We ran G0W0@ωB97X-D3(BJ)//ωB97X-D3(BJ) on gaseous C2H5Cl (name: chloroethane) (remark: not checked against measurements) and found that its BE of occupied level 7 (levels counted from the highest, degeneracies grouped) is 20.7 eV, its BE of occupied level 8 (levels counted from the highest, degeneracies grouped) is 23.9 eV and its BE of occupied level 9 (levels counted from the highest, degeneracies grouped) is 26.8 eV.
When gaseous GaFCl (name: chlorofluorogallium) is calculated with G0W0@ωB97X-D3(BJ)//ωB97X-D3(BJ) (remark: not checked against measurements), the BE of occupied level 7 (levels counted from the highest, degeneracies grouped) is 16.1 eV, the BE of occupied level 8 (levels counted from the highest, degeneracies grouped) is 16.7 eV, the BE of occupied level 9 (levels counted from the highest, degeneracies grouped) is 25.1 eV, the BE of occupied level 10 (levels counted from the highest, degeneracies grouped) is 25.4 eV, the BE of occupied level 11 (levels counted from the highest, degeneracies grouped) is 27.9 eV and the BE of occupied level 12 (levels counted from the highest, degeneracies grouped) is 28.0 eV.
When gaseous SiHF2 (name: difluorosilyl radical) is calculated with G0W0@ωB97X-D3(BJ)//ωB97X-D3(BJ) (remark: not checked against measurements), the BE of occupied level 7 (levels counted from the highest, degeneracies grouped) is 17.1 eV, the BE of occupied level 8 (levels counted from the highest, degeneracies grouped) is 17.2 eV, the BE of occupied level 9 (levels counted from the highest, degeneracies grouped) is 17.9 eV, the BE of occupied level 10 (levels counted from the highest, degeneracies grouped) is 19.8 eV, the BE of occupied level 11 (levels counted from the highest, degeneracies grouped) is 37.6 eV and the BE of occupied level 12 (levels counted from the highest, degeneracies grouped) is 38.1 eV.
We ran G0W0@ωB97X-D3(BJ)//ωB97X-D3(BJ) on gaseous PF3 (name: phosphorus trifluoride) (remark: not checked against measurements) and found that its BE of occupied level 7 (levels counted from the highest, degeneracies grouped) is 22.6 eV, its BE of occupied level 8 (levels counted from the highest, degeneracies grouped) is 38.4 eV and its BE of occupied level 9 (levels counted from the highest, degeneracies grouped) is 39.8 eV.